Calculated properties

Within LAK on r2SCAN geometries, an O atom (bonded to 1 In, 1 Ga and 1 Zn; 2.46 Å from the defect) at interstitial H (charge +1; as a hydroxyl; nearest metals Zn at 2.4 Å, In at 2.7 Å, In at 2.7 Å, In at 2.8 Å and Zn at 2.9 Å) in a-InGaZnO (In:Ga:Zn = 2:1:2) (remark: such values missed their lab check; a learned potential made the glass) is found to have a ¹⁷O quadrupole coupling constant (C_Q) of 4.15 MHz.

Within ωB97M-V/SMD//B3LYP-D4, the fourth transition state in the aqueous cleavage of the Si-N bond of SiF3-NHSi(OH)3 (a cluster model of silicon nitride) by water (helped by H3PO4) (3 further explicit waters, etchant at 1 mol/L, associative path; at this point: H transfer) is found to have a WBI of the Si–N bond to the leaving group of 0.43, an IAO charge on the central Si atom of 1.93 e and an IAO atomic charge on the departing N atom of -0.96 e.

Within HSE, P on Si's site near the interface of SiO2 on Si(001) (2.7 Å into the Si from interface 1) (remark: one site in one model; one charge is only metastable; includes a wider rearrangement of the stack; this method missed its lab check) is found to have a thermodynamic charge-state transition energy (0/-1) from the top of the silicon valence band of 1.23 eV.

Substitutional selenium on the phosphorus site neighboring an indium vacancy defect in zinc blende indium(III) phosphide (charge -1, spin 1/2, about Cs symmetry, nucleus: In with 4 P at 2.55 to 2.57 Å, 2.55 Å from the atom with the most spin) was studied in DD-PBE0 on HSE06 geometries (remark: the isotropic part lacks core polarization), where its indium-115 isotropic HFC constant equals -89.4 MHz and its anisotropic ¹¹⁵In hyperfine interaction constant b (A∥ = a + 2b) equals -1.46 MHz.

Within CCSD(T)//ωB97X-D3(BJ), gaseous NiO(OH) (name: hydroxooxonickel) (remark: not checked against measurements; this method's vertical and adiabatic electronic energies are in an impossible order, so at least one is poor) is found to have an IP_vert of 10.66 eV.

Within r2SCAN on r2SCAN+rVV10 geometries, a surface Al atom (bonded to 3 O, and to Cl of the adsorbate; 0.7 Å above the adsorbate-free surface's top heavy atom) beside intact adsorbed WOCl4 on bare alpha-Al2O3 (0001) (coverage 0.73 per nm²) (remark: partly dissociated, with a bond stretched by over 18%; at best metastable, as a reacted form is lower; a bond of the surface opens) is found to have a ground-state QTAIM charge of Al of 2.47 e and a q_Bader(Al) with the core hole (hole charge included) of 2.88 e.

Substitutional gold on the gallium site in zinc blende gallium(III) arsenide (charge -2, atom: As with 3 Ga at 2.41 Å and 1 Au at 2.48 Å, 2.5 Å from the defect) was studied in r2SCAN ΔSCF (remark: such values missed their lab check; one k-point can split like atoms by about 0.3 eV), where its As 3d core-level shift relative to the perfect crystal equals -0.87 eV, its initial-state term of ΔEB(As 3d) (defective minus perfect crystal) equals -0.83 eV and its core-hole screening component of the arsenic 3d XPS chemical shift vs. the defect-free crystal equals -0.04 eV.

Within PBE0-D3(BJ)/SMD//B3LYP-D4, the cleavage of the Si-N bond in Si(NH2)F2-NHSiH3 (Si3N4 cluster model) by aqueous HF in the presence of HCl (3 further explicit waters, etchant at 1 mol/L, its parts already together, associative path) (remark: this method missed its lab check; probably overstates the barrier, as another protonated group would leave first; ωB97M-V's Si-N barriers are far below those from measured etch rates) is found to have a Gibbs free energy barrier at 25 °C (largest rise from the reactants or any preceding minimum) of 56.3 kJ/mol and a log10 of the Eyring rate constant per bond (s⁻¹) at 25 °C and 1 M preassociated etchant of 2.9.

Within r2SCAN+rVV10, an antiparallel bilayer of Bi2Se3 in AbCaB CbAcB stacking (sites lettered from the bottom, anions in capitals) (remark: not checked against measurements) is found to have an electrostatic potential difference (vacuum above minus vacuum below) of 12.2 mV, an electrostatic potential offset Δφ of the upper layer relative to the lower (averaged over atomic positions) of 9.1 mV and a bottom-to-top interlayer electron transfer Δn of -0.37 ×10¹² cm⁻².

Substitutional fluorine on the oxygen site neighboring substitutional germanium on the yttrium site in bixbyite yttrium(III) oxide (charge -2, on the Y site with 6 O at 2.25 to 2.33 Å, atom: Y with 5 O at 2.19 to 2.38 Å and 1 F at 2.20 Å, 2.2 Å from the defect) was studied in HSE06 ΔSCF on r2SCAN geometries (remark: such values missed their lab check, which had only other elements), where its Y 3d core-level shift relative to the same site in the perfect crystal equals -0.51 eV and its Y 3d core-level binding energy shift relative to the average over Y sites in the perfect crystal equals -0.43 eV.

a shorted FeCAP made of (001)-oriented Pca21 ZrO2 and Mo(110) electrodes (8 cation planes thick, bcc Mo strained to fit the film, abrupt single-domain model, polarization counted from cubic fluorite, with 1/2 O removed and 1/2 F added for each outermost cation at its top interface) was studied in r2SCAN+rVV10 (remark: not checked against measurements; such voltages were far off in lab checks, mostly with the wrong sign), where its built-in voltage Vbi (top minus bottom electron barrier, D = 0) equals 0.06 V.

Within optB88-vdW//rev-vdW-DF2, the reaction Al(acac)(CH3)2* → Al(acac)(CH3)* + CH3* on Al/Cu-terminated θ-CuAl2(101) (acac: acetylacetonate) (remark: the same calculation in rev-vdW-DF2 missed its lab check) is found to have a transition-state energy relative to the adsorbed reactant of 0.73 eV and a TS energy vs. gas-phase reactant of -0.58 eV.

Substitutional niobium on the silicon site in rhodium silicide [Pnma, #62] (rich limits set by the pure elements or spontaneous vacancies, ignoring other compounds) was studied in r²SCAN (remark: not checked against measurements), where its solution energy of Nb under Rh-rich conditions, relative to bulk Nb equals 0.65 eV and its solution energy of Nb under Si-rich conditions, relative to bulk Nb equals 2.35 eV.

Within HISS, a Ge DB backed by three Ge atoms near the Ge(001)/GeO2 interface (1.5 Å into the Ge from interface 2, total charge 0, reaction: Ge-H + H2O → Ge-OH + H2) (remark: one path at one site in one model; not checked against measurements) is found to have a forward barrier height of 2.18 eV.

The etch step (*N)3SiF + HCl(g) → (*N)2SiClF + *NH (HCl breaking the Si-N back bond) on β-Si3N4(10-10) with surface group densities of 4.5 nm⁻² for NH2 and 4.5 nm⁻² for NH (1.32 nm² cell) was studied in r2SCAN+rVV10 (remark: not checked against measurements; a proton is already shared or passed in the adsorbed state), where its adsorption energy E_ads before reaction (negative = exothermic) equals -1.33 eV.

Within r2SCAN+rVV10, the ligand transfer F* + Ga(NMe2)3 → NMe2* + GaF(NMe2)2, which hands NMe2 to a top La atom (originally bonded to 9 F) on (0001) facet of LaF3 (1.33 nm² cell) (remark: not checked against measurements) is found to have an E_ads before reaction (negative = bound) of -1.86 eV, an E_rxn, isolated reactants to isolated products of 1.15 eV, a reaction energy from the separated reactants to the adsorbed products, before desorption of -0.36 eV and an energy to desorb the gaseous product of 1.51 eV.